First-principles data

At the r2SCAN ΔSCF level, a hydroxyl's O at an O vacancy holding two H (charge +2) in amorphous In-Zn oxide (In:Zn = 1:5) (remark: a learned potential made the glass; some sites include a lasting rearrangement of the glass) shows a 1σ of the O 1s CLS (N = 6 sites) of 0.49 eV.
According to HSE06 ΔSCF on r2SCAN geometries, the O atom (of those within 4 Å) whose 1s level changes most at interstitial H (charge -1) in In-Ga-Zn oxide (amorphous, 1:3:2 metal atomic ratio) (remark: not checked against measurements; a learned potential made the glass; some sites aren't minima in HSE06; some sites include a lasting rearrangement of the glass; most sites probably have a lower form) has a 1σ of the O 1s CLS (N = 31 sites) of 0.44 eV.
According to HSE06 ΔSCF on r2SCAN geometries, a hydroxyl's O at interstitial H (charge +1) in In-Ga-Zn oxide (amorphous, 5:1:3 metal atomic ratio) (remark: a learned potential made the glass; some sites aren't minima in HSE06; some sites include a lasting rearrangement of the glass) has a 1σ of the O 1s CLS (N = 25 sites) of 0.38 eV.
According to HSE06 ΔSCF on r2SCAN geometries, a hydroxyl's O at an O vacancy holding two H (charge +2) in amorphous indium zinc oxide with an atomic In:Zn ratio of 1:3 (remark: a learned potential made the glass) has a 1σ of the O 1s CLS (N = 7 sites) of 0.33 eV.